C4H8CuN2O4 (P21/c) by PBEsol+DMFT → maximum PM-phase persistent d-shell moment 0.807 μ_B, largest instantaneous d-electron local moment 0.912 μ_B
Hg4S2SeTe (I-42m) by PBEsol → cell volume per atom 29 Å^3/atom
AgCO3 (R-3c), (0001) biaxial strain, ε = +3% by r2SCAN → cell volume per atom 12 Å^3/atom
YAuO2 (P6_3/mmc), (0001) biaxial strain, ε = +1% by HSE06@PBE → calculated band gap E_g 3.4 eV